ZB InP, Ca$_{i}$ diffusion, path: the lowest for long-range travel, charge +2 by HSE06 (remark: a rival form or path lies close; the same calculation in r2SCAN missed its lab check) → activation volume for migration (positive when the barrier increases with pressure) 3.1 Å3, ∂E$_{m}$/∂ε$_{biax}$ in the (001) plane, tensile strain positive -12 meV/%, minimum strain derivative of the migration barrier over orientations, uniaxial stress along [110] (tensile strain positive) -43 meV/%, highest change in migration barrier per unit tensile strain over all orientations, uniaxial stress along [110] 31 meV/%